Within r2SCAN meta-GGA, HgMoNi2 intermetallic (P4/mmm) is found to have a volume of 14.1 Å^3/atom.

SrPd2InSn intermetallic (P4/nmm) was studied in SevenNet-l3i5 (machine-learned potential), where its volume equals 24.1 Å^3/atom.

W2Mo3S6Se4 (Cm) was studied in GFN1-xTB (tight binding), where its volume equals 18.0 Å^3/atom.

Within DFT (PBEsol), La5GaSe4 (lanthanum gallium selenide) (I4/m) is found to have a volume of 27.8 Å^3/atom.